First-principles data

An O atom (bonded to 3 Ga at 1.85 to 2.06 Å) in amorphous GaZnO_x (Ga/Zn = 5/1) (pristine structure from quench run 5) was studied in LAK on r2SCAN geometries (remark: such values missed their lab check; a learned potential made the glass), where its ¹⁷O C_Q equals 4.71 MHz. The etch reaction AgCl(s) + HBr(g) → AgBr(g) + HCl(g) of solid AgCl (space group Fm-3m) was studied in RPBE//r2SCAN+rVV10 (remark: only r2SCAN+rVV10 has a lab check's verdict), where its overall energy of reaction per atom etched equals 0.73 eV. A surface O atom (bonded to W of the adsorbate; 2.3 Å above the adsorbate-free surface's top heavy atom) beside the adsorbed product of the step WF5* → WF4* + F* (earlier: WF6 dissociates at its bond to F) on bare m-ZrO$_2$($\bar{1}$11) surface (coverage = 0.75/nm2) was studied in r2SCAN+rVV10 (remark: the product may have lower forms), where its oxygen–tungsten bond distance to the adsorbate equals 1.68 Å. Within r2SCAN+rVV10, the band of the antisymmetric Si-C stretch of CH3 bonded to Si (mixed with the rock of CH3 bonded to Si; one mode per cell) at the reacting site after the step Si-H* + SiMe3Cl → Si-SiMe3* + HCl on Si(100)-(2×1) with the dangling bond of each dimer atom saturated by H (1.2 nm² supercell) (remark: the product may have lower forms) is found to have a band position (harmonic approximation) of 688 1/cm and a harmonic wavenumber with deuterium substituted for hydrogen of 542 1/cm. An O atom (bonded to 3 In at 2.05 to 2.12 Å) in amorphous InZnO_x (In/Zn = 2/1) (pristine structure from quench run 5) was studied in LAK on r2SCAN geometries (remark: such values missed their lab check; a learned potential made the glass), where its ¹⁷O C_Q equals 5.17 MHz. Within rev-vdW-DF2 on r2SCAN+rVV10 geometries, one triplet O2 molecule in amorphous Si$_{44}$O$_{66}$ (SiOₓ, x = 1.5) (at the minimum-energy site of one simulation cell, centre 2.83 Å from the closest atom of the guest-free glass, closest contact O···O = 2.88 Å) (remark: not checked against measurements; the glass is a bond-switching model; the search can miss sites where the gas takes an electron or reacts) is found to have an incorporation energy E$_{inc}$ (free-gas reference, negative means bound) of -0.22 eV. polar orthorhombic (Pca21) ZrO$_2$ with Sc on 12.5% of the cation sites and Mo on 6.25% of the cation sites (zero stress, single Zr$_{26}$Sc$_4$Mo$_2$O$_{64}$ SQS, single domain, axis 1 ∥ long axis, axis 3 ∥ P (fluorite reference)) was studied in HSE06 hybrid DFT (remark: not checked against measurements), where its elastic constant C$_{11}$ equals 235 GPa, its elastic constant C$_{22}$ equals 347 GPa, its elastic constant C$_{33}$ equals 351 GPa, its elastic constant C$_{23}$ equals 104 GPa, its elastic constant C$_{13}$ equals 50 GPa and its elastic constant C$_{12}$ equals 86 GPa. ZnTe (F-43m) with Li replacing 1.56% of the Zn atoms (2.8×10²⁰ cm⁻³) (periodic impurity array (q = 0), undoped r2SCAN+rVV10 latt. params., w/o SOC) was studied in LAK on r2SCAN geometries (remark: not checked against measurements), where its Fermi level depth below the valence band maximum (undoped host, rigid-band approximation, same hole concentration) equals 0.102 eV and its DOS at the Fermi level in the rigid-band approximation (undoped host, same hole density) equals 4.2e+21 per eV per cm³. Within PBE0-D4//rev-vdW-DF2, solid Re(C7H11)(CO)3 (C7H11 has SMILES C=C(C)[CH-]C(=C)C) (molecular solid in P21/m, primitive cell of 2 formula units, assumed to pack like the corresponding manganese compound) (remark: the same calculation in rev-vdW-DF2 missed its lab check on differences between like compounds) is found to have a ΔE$_{sub}$ (static, no vibrations) of 88.2 kJ/mol, a molar enthalpy of sublimation at T = 298 K of 83.1 kJ/mol and a D4 term of the sublimation energy excluding zero-point and thermal effects of 91.0 kJ/mol. a Ge dangling bond (backed by three O) with Sb in place of the Ge near the interface of GeO2 on Ge(001) (a-GeO$_2$ side of interface 2, d = 3.6 Å) was studied in HSE06 hybrid DFT (remark: one site in one model; a nearby site is lower; a lower state of another sort isn't counted; not checked against measurements), where its passivation reaction energy (negative if exothermic) exchanging atoms with rhombohedral Sb and Ge (Fermi level at mid-gap of Ge) equals -0.57 eV. The reaction (O)2AlEt* + H2O → (O)2Al(OH)* + C2H6 (co-reactant's ligand exchange; following O-H* + AlEt3 → O-AlEt2* + C2H6 and then O-H* + O-AlEt2* → (O)2AlEt* + C2H6; the grafted Al is bonded to two O and one OH of the surface) on hydroxylated (0001) surface of α-Al$_2$O$_3$ with a bridging OH density of 15.3 nm⁻² (surface cell area 1.37 nm²) was studied in transition-state theory on rev-vdW-DF2//r2SCAN+rVV10 (remark: r2SCAN+rVV10 missed its lab check on barriers), where its log10 of the surface reaction rate constant in s⁻¹, starting from the adsorbed state, at 300 °C equals 4.9 and its log10 of the surface reaction rate constant in s⁻¹, starting from the adsorbed state, at 400 °C equals 6.1. An N atom (in NH2; bonded to 2 H, and to 2 W of the surface) of the adsorbed product of the step NH3 → NH2* + H* (NH3 dissociates at a bond to H) on bare W(110) slab (coverage = 0.88/nm2) was studied in PBEsol ΔSCF on r2SCAN+rVV10 geometries (remark: its lab check passed, but had no case like this; the product may have lower forms), where its N 1s core-level binding energy relative to E$_F$ (calibrated against one experimental peak) equals 398.34 eV. GeTe (space group R3m) (polar rhombohedral structure, in compression along [10-10], other stresses relaxed) was studied in r2SCAN meta-GGA, where its lateral strain normal to both the load axis and [$\bar{1}$2$\bar{1}$0] at 0.8% axial compression equals 0.2 %, its lateral strain normal to both the load axis and [$\bar{1}$2$\bar{1}$0] at 2% axial compression equals 0.8 %, its lateral strain normal to both the load axis and [$\bar{1}$2$\bar{1}$0] at 4% axial compression equals 2.1 %, its lateral strain normal to both the load axis and [$\bar{1}$2$\bar{1}$0] at 6% axial compression equals 3.7 % and its lateral strain normal to both the load axis and [$\bar{1}$2$\bar{1}$0] at 8% axial compression equals 6.3 %. An O atom (bonded to 1 Ga and 2 Zn; 2.68 Å from the defect) at interstitial H (charge -1; as a hydroxyl; nearest metals Zn at 2.2 Å, Zn at 2.5 Å, Ga at 2.5 Å, Ga at 2.7 Å and Ga at 2.7 Å) in amorphous GaZnO_x (Ga/Zn = 2/1) was studied in LAK on r2SCAN geometries (remark: such values missed their lab check; a learned potential made the glass; the structure isn't a minimum in HSE06; metals trap two of the electrons; includes a lasting rearrangement of the glass), where its ¹⁷O C_Q equals 4.38 MHz. The reaction Si-H + HCl → Si-Cl + H2 of one molecule with one Si-H bond in a-Si:H (10% H, H$_{12}$Si$_{108}$ cell) (one 1.49 Å site chosen for a low transition-state energy, attacked Si having nearest neighbours H (1.49 Å) and Si (2.40, 2.44, 2.47 Å), leaving H having 1 Si) was studied in PBE0-D3(BJ) on r2SCAN+rVV10 geometries (remark: the same calculation in r2SCAN+rVV10 missed its lab check on reaction energies; a learned potential made the glass; some cells of the glass have a lower form), where its ΔE$_{rxn}$ (vs. free molecule + empty glass, by-product removed to the gas phase, negative = favourable) equals -0.61 eV. Within DFT (PBEsol), the band of the rock of CH3 bonded to Si (mixed with the Si-N stretch of NH2 bonded to Si; the highest in wavenumber of 3 such; 3 modes per cell) at the reacting site after the step N-H* + SiMe3Cl → N-SiMe3* + HCl on β-phase Si$_3$N$_4$ (0001) surface with areal densities of 6.0 NH$_2$/nm² and 6.0 NH/nm² (1.5 nm² supercell) (remark: not checked against measurements; the product may have lower forms) is found to have a surface-normal component of the infrared intensity per cell of 34 km/mol.